| Crystal | System | Theory | Remark | Donor ionization energy (0/+1) [eV] | (0/+1) level relative to the valence band maximum [eV] |
|---|---|---|---|---|---|
| N dopant at the O site of amorphous In-Ga-O with cation ratio In:Ga = 1:5 | on a threefold-coordinated O site with Ga (1.86, 1.89 Å) and In (2.08 Å) neighbors in the pristine host | HISS | a learned potential made the glass; not checked against measurements, and a related check on crystals missed; a single hole may be bound too weakly; one site in one model; includes a lasting rearrangement of the glass | 3.13 | 1.13 |